In2AlP3 (space group I-4m2), at 300 K | r2SCAN meta-GGA | frequency below which phonons contribute 50% of κ_L 46 cm^-1 | frequency below which phonons contribute 90% of κ_L 133 cm^-1
monoclinic ruthenium tetraphosphide, at 600 K | r2SCAN meta-GGA | frequency below which phonons contribute 50% of κ_L 101 cm^-1 | frequency below which phonons contribute 90% of κ_L 214 cm^-1